With scalar-relativistic r2SCAN, we obtain for a neutral Ca atom interacting with a neutral Ir atom in vacuum (lowest electronic state found, the interaction energy over the bare nuclei's repulsion) (remark: not checked against measurements) a screening function at r = 0.7 Å of 0.0207, a screening function at r = 0.8 Å of 0.0138 and a screening function at r = 0.9 Å of 0.00922.
Calculations on a neutral Ne atom interacting with a neutral In atom in vacuum (lowest electronic state found, the interaction energy over the bare nuclei's repulsion) with scalar-relativistic r2SCAN (remark: not checked against measurements) yield a screening function at r = 3 Å of 5.32e-06.
With scalar-relativistic r2SCAN, we obtain for a neutral Be atom interacting with a neutral V atom in vacuum (lowest electronic state found, the interaction energy over the bare nuclei's repulsion) (remark: not checked against measurements) a screening function at r = 0.3 Å of 0.201, a screening function at r = 0.35 Å of 0.161, a screening function at r = 0.4 Å of 0.131, a screening function at r = 0.45 Å of 0.108 and a screening function at r = 0.5 Å of 0.0912.
Calculations on a neutral Zn atom interacting with a neutral Ag atom in vacuum (lowest electronic state found, the interaction energy over the bare nuclei's repulsion) with scalar-relativistic r2SCAN (remark: not checked against measurements) yield a screening function at r = 0.7 Å of 0.0220, a screening function at r = 0.8 Å of 0.0153, a screening function at r = 0.9 Å of 0.0108, a screening function at r = 1 Å of 0.00767, a screening function at r = 1.1 Å of 0.00541 and a screening function at r = 1.2 Å of 0.00373.
With scalar-relativistic r2SCAN, we obtain for a neutral Te atom interacting with a neutral Tl atom in vacuum (lowest electronic state found, the interaction energy over the bare nuclei's repulsion) (remark: not checked against measurements; lacks spin-orbit coupling, which matters here) a screening function at r = 1.2 Å of 0.00296, a screening function at r = 1.3 Å of 0.00208, a screening function at r = 1.4 Å of 0.00146, a screening function at r = 1.5 Å of 0.00102, a screening function at r = 1.6 Å of 0.000701 and a screening function at r = 1.8 Å of 0.000302.
With scalar-relativistic r2SCAN, we obtain for a neutral Na atom interacting with a neutral Ta atom in vacuum (lowest electronic state found, the interaction energy over the bare nuclei's repulsion) (remark: not checked against measurements) a screening function at r = 0.6 Å of 0.0329, a screening function at r = 0.7 Å of 0.0219 and a screening function at r = 0.8 Å of 0.0152.
With scalar-relativistic r2SCAN, we obtain for a neutral Sr atom interacting with a neutral Ta atom in vacuum (lowest electronic state found, the interaction energy over the bare nuclei's repulsion) (remark: not checked against measurements) a screening function at r = 0.8 Å of 0.0115, a screening function at r = 0.9 Å of 0.00804 and a screening function at r = 1 Å of 0.00563.
With scalar-relativistic r2SCAN, we obtain for an isolated pair of neutral Ti and W atoms (lowest electronic state found, the interaction energy over the bare nuclei's repulsion) (remark: not checked against measurements; r2SCAN's free Ti atom has a configuration that isn't the lowest in CCSD(T); lacks spin-orbit coupling, which matters here) a screening function at r = 1 Å of 0.00534, a screening function at r = 1.1 Å of 0.00348, a screening function at r = 1.2 Å of 0.00221, a screening function at r = 1.3 Å of 0.00134, a screening function at r = 1.4 Å of 0.000753 and a screening function at r = 1.5 Å of 0.000361.
Calculations on an isolated pair of neutral Se and Nb atoms (lowest electronic state found, the interaction energy over the bare nuclei's repulsion) with scalar-relativistic r2SCAN (remark: not checked against measurements) yield a screening function at r = 1.3 Å of 0.00302, a screening function at r = 1.4 Å of 0.00201, a screening function at r = 1.5 Å of 0.00127, a screening function at r = 1.6 Å of 0.000712, a screening function at r = 1.8 Å of 2.83e-06 and a screening function at r = 2 Å of -0.000360.
Calculations on a neutral C atom interacting with a neutral Mg atom in vacuum (lowest electronic state found, the interaction energy over the bare nuclei's repulsion) with scalar-relativistic r2SCAN (remark: not checked against measurements) yield a screening function at r = 1.3 Å of 0.00919, a screening function at r = 1.4 Å of 0.00558, a screening function at r = 1.5 Å of 0.00253, a screening function at r = 1.6 Å of 0.000253, a screening function at r = 1.8 Å of -0.00255 and a screening function at r = 2 Å of -0.00378.
With scalar-relativistic r2SCAN, we obtain for a neutral S atom interacting with a neutral Bi atom in vacuum (lowest electronic state found, the interaction energy over the bare nuclei's repulsion) (remark: not checked against measurements) a screening function at r = 0.3 Å of 0.123, a screening function at r = 0.35 Å of 0.0967, a screening function at r = 0.4 Å of 0.0771, a screening function at r = 0.45 Å of 0.0620, a screening function at r = 0.5 Å of 0.0504 and a screening function at r = 0.6 Å of 0.0347.
With scalar-relativistic r2SCAN, we obtain for a neutral S atom interacting with a neutral Fe atom in vacuum (lowest electronic state found, the interaction energy over the bare nuclei's repulsion) (remark: not checked against measurements) a screening function at r = 1.1 Å of 0.00636, a screening function at r = 1.2 Å of 0.00419, a screening function at r = 1.3 Å of 0.00258, a screening function at r = 1.4 Å of 0.00136, a screening function at r = 1.5 Å of 0.000432 and a screening function at r = 1.6 Å of -0.000246.
Calculations on an isolated pair of neutral Rh and Os atoms (lowest electronic state found, the interaction energy over the bare nuclei's repulsion) with scalar-relativistic r2SCAN (remark: not checked against measurements) yield a screening function at r = 0.4 Å of 0.0627, a screening function at r = 0.45 Å of 0.0488, a screening function at r = 0.5 Å of 0.0384, a screening function at r = 0.6 Å of 0.0249, a screening function at r = 0.7 Å of 0.0166 and a screening function at r = 0.8 Å of 0.0110.
With scalar-relativistic r2SCAN, we obtain for a neutral Zr atom interacting with a neutral Ag atom in vacuum (lowest electronic state found, the interaction energy over the bare nuclei's repulsion) (remark: not checked against measurements; r2SCAN's free Zr atom has a configuration that isn't the lowest in CCSD(T)) a screening function at r = 1.8 Å of 0.000359, a screening function at r = 2 Å of 0.000101, a screening function at r = 2.2 Å of -4.24e-05 and a screening function at r = 2.4 Å of -0.000120.
Calculations on a neutral As atom interacting with a neutral Hf atom in vacuum (lowest electronic state found, the interaction energy over the bare nuclei's repulsion) with scalar-relativistic r2SCAN (remark: not checked against measurements; lacks spin-orbit coupling, which matters here) yield a screening function at r = 1.6 Å of 0.000516, a screening function at r = 1.8 Å of 9.82e-05, a screening function at r = 2 Å of -0.000123 and a screening function at r = 2.2 Å of -0.000217.
With scalar-relativistic r2SCAN, we obtain for a neutral Ga atom interacting with a neutral Hg atom in vacuum (lowest electronic state found, the interaction energy over the bare nuclei's repulsion) (remark: not checked against measurements) a screening function at r = 0.35 Å of 0.0842, a screening function at r = 0.4 Å of 0.0660, a screening function at r = 0.45 Å of 0.0525, a screening function at r = 0.5 Å of 0.0419, a screening function at r = 0.6 Å of 0.0264 and a screening function at r = 0.7 Å of 0.0173.